Calculated properties

low-density non-crystalline InGaZnO4 (mass density 5.53 g/cm³), O atom (bonded to 1 In, 1 Ga and 1 Zn; 2.42 Å from the defect) at an O vacancy holding two H (charge 0; as two H on metals; the missing O was bonded to 1 In and 2 Ga; nearest metals Ga at 1.6 Å, In at 2.2 Å, Ga at 2.5 Å, Zn at 2.9 Å and Ga at 3.6 Å) / LAK on r2SCAN geometries (remark: such values missed their lab check; a learned potential made the glass) / C_Q(¹⁷O): 4.81 MHz